## MnO2 (manganese dioxide) (P42nm), -1.5% (001) biaxial strain
DFT (r2SCAN) results
magnetization M: 0.0 Bohr magnetons per atom

## IrMgBa2O6 (Fm-3m), under 5 GPa
DFT (PBE) results
remark: not the ground state
magnetization M: 0.3 Bohr magnetons per atom